HSE predicts that KAuS (Cmcm) has a calculated energy band gap of 2.99 eV.
r²SCAN gives YIr3GaSi (P-6m2) a density ρ of 12.76 g/cm³, a cohesion energy of 6.36 eV per atom and a N(EF) of 0.345 per eV per atom.